DFT results

baddeleyite (ZrO₂), C substituting for O, charge -1, spin 1/2, on the O site with 4 Zr at a mean 2.21 Å, about C1 symmetry, nucleus: Zr with 6 O at 2.10 to 2.25 Å and 1 C at 2.24 Å, 2.24 Å from the atom with the most spin
functional: r²SCAN on HSE06 geometries
remark: this charge is never the stable one
quadrupole coupling eQVzz/h of ⁹¹Zr: 30.9 MHz
net spin on the atom (in its Voronoi cell): -0.004 electrons